Simulation summary

- Li5AlF8 in P4332, ion: Li, by: vacancy, directions: 3: a learned potential (on structures that it relaxed and DFT didn't) migration barrier for Li by vacancies in all three directions, by a learned potential 0.16 eV